With PET-MAD-S 1.6 (machine-learned potential), we obtain for a Hf-for-In substitution in β-W-type Nb3In (1/8 substitution) an energy of substitution of 0.43 eV.

Calculations on a P-for-As substitution in BaPt2As2 (#139) (1/10 substitution) with mBEEF (remark: doubtful: it includes the strain energy of another functional's geometry) yield an energy of substitution of 0.09 eV.